Simulation summary

* monoclinic silver indium gallium oxide (Ag₈InGa₇O₁₆) (No. 12), carriers: electrons: hybrid DFT (HSE06) minimum direct CB1–CB2 splitting near the CBM (HSE06, up to 5 eV) 2.05 eV
* orthorhombic barium tin oxide (BaSn₂O₅) (No. 64): hybrid DFT (HSE06) minimum direct CB1–CB2 splitting near the CBM (HSE06, up to 5 eV) 0.75 eV